TASK run on Hg2At3Br (space group Cm) (remark: doubtful) finished: hole mass (harmonic mean over directions) = 1.459 m_e
DFT (PBEsol) run on AgAsSnS4 (space group Imma) finished: lowest optical phonon at the zone centre (negative if imaginary) = 51.67 cm⁻¹
DFT (PBEsol) run on La6Te4SO (space group C2/m) finished: density of states within about 0.4 eV of the Fermi level = 0.592 states/eV per atom, shear modulus (Hill average) = 32.62 GPa, Young's modulus (Hill average) = 84.83 GPa, highest zone-centre vibration of the computed cell = 274.0 cm⁻¹, energy of mixing from La3Te2S and La3Te2O in the P-3m1 structure = 15.29 meV/atom, Poisson's ratio (Hill average) = 0.300
DFT-LDA run on IrAsTe (space group Pca21) (remark: doubtful: it includes the strain energy of another functional's geometry) finished: formation energy = -0.46 eV per atom
hybrid DFT (HSE06) run on Pt3Cu2 (space group P-3m1) finished: density of states within about 0.2 eV of the Fermi level = 0.467 states/eV per atom, shear modulus (Hill average) = 73.07 GPa, Young's modulus (Hill average) = 196.9 GPa, elastic constant C11 = 389.8 GPa, elastic constant C12 = 159.2 GPa, elastic constant C13 = 143.2 GPa
MACE-MPA-0+D3(BJ) (machine-learned potential) run on YGeNO2 (space group Imma) finished: volume = 10.8 Å³ per atom
PET-OMat-S (machine-learned potential) run on MgPt4AgSb (space group P4/mmm) finished: formation energy = -0.41 eV per atom
BLYP run on Mg2NiAg (space group Fm-3m) finished: volume = 16.8 Å³ per atom